Calculated properties

Crystal & Case & Theory & Remark & Shortest nonbonded distance from adsorbate H to surface H [Å] & Largest change in C-H bond length on adsorption [Å] & Largest change in C-C bond length on adsorption [Å] \\
\hline
C$_2$H$_4$ on NH-terminated θ-TaN(0001), a complete NH layer occupying the next N sites & coverage 1.12 per nm², intact & r2SCAN+rVV10 & an idealized termination & 2.12 & 0.003 & 0.001 \\